Computed values

formula & space group & case & functional & mean density of states in a window of roughly ±0.2 eV centred on EF [states/eV per atom] \\
\hline
WTiO4 & Cmmm & under 7.5 GPa & PBEsol & 0.563 \\